DFT results

## InSb(010) surface [Pmmn, #59], 12.2 Å slab
DFT-PBE results
computed band gap: 0.00 eV
observed: bulk InSb (sphalerite, F-43m): band gap = 0.18 eV (at Γ)

## RhCo4 [I4/m], (110) surface, 11.9 Å film
DFT-r2SCAN results
computed band gap: 0.00 eV

## CdSnO$_3$, (0001) film, roughly 15 angstroms thick, using the ordered phase's crystallographic axes
DFT-PBE results
computed band gap: 1.65 eV

## WMoTe4 [Pmma]
HSE06@PBE results
computed band gap: 1.15 eV